[r2SCAN] low-temperature GaLiSi2O6 clinopyroxene: hole mass (along c) = 3.4 m_e, hole mass (along b) = 11 m_e, hole mass (normal to the bc plane) = 29 m_e
[r2SCAN] Na5NpS5 (space group C2/m): hole mass (along b) = 2.6 m_e, hole mass (along c) = 4.3 m_e, hole mass (normal to the bc plane) = 32 m_e
[r2SCAN] CsTlIrF6 (space group P312): hole mass (in the ab plane) = 5.3 m_e
[r2SCAN+rVV10] PdNaH2F8 (space group P-1): hole mass (along [1−10]) = 2.6 m_e, hole mass (at 5° from [110]) = 9.6 m_e
[r2SCAN] CsAcS2O8 (space group P21/m): hole mass (at 7° from a) = 3.6 m_e, hole mass (at 7° from the normal to the ab plane) = 10 m_e, hole mass (along b) = 21 m_e
[r2SCAN+rVV10] cesium lanthanum zirconium selenide (Cs2La2ZrSe6) (space group C2/m): hole mass (along b) = 0.71 m_e, hole mass (along a) = 0.94 m_e, hole mass (normal to the ab plane) = 17 m_e
[r2SCAN+rVV10] LuSbI6 (space group C2): hole mass (at 9° from the normal to the bc plane) = 0.77 m_e, hole mass (at 9° from c) = 1.5 m_e, hole mass (along b) = 1.7 m_e
[r2SCAN+rVV10] Ru2Cs4OCl10 (space group Pbca): hole mass (along b) = 12 m_e, hole mass (along a) = 19 m_e, hole mass (along c) = 28 m_e